Simulation summary

Calculations on I migration by the interstitial mechanism in NiSi [Pnma] (at rest I takes a site of Si and pushes that atom out, in the fastest direction, along [010]) with r2SCAN+rVV10 + harmonic transition-state theory on rescaled r2SCAN geometries and vibrations (remark: not checked against measurements; the lowest interstitial has a host atom off its site, which may take a high barrier to reach; the small cell strains the interstitial, raising its energy; the small cell strains the saddle, raising its energy; one saddle of the network is mostly a move of host atoms, with an assumed prefactor; most of the impurity would be trapped at vacancies, so a measured diffusivity would be lower) yield a log10 of the diffusivity in m²/s (100 °C) of -37.0, a log10 of the diffusivity in m²/s (400 °C) of -23.5, a log10 of the diffusivity in m²/s (800 °C) of -17.3, an activation energy of diffusion (Arrhenius slope at 400 °C) of 2.23 eV and a log10 of the diffusion prefactor D0 in m²/s (400 °C) of -6.9.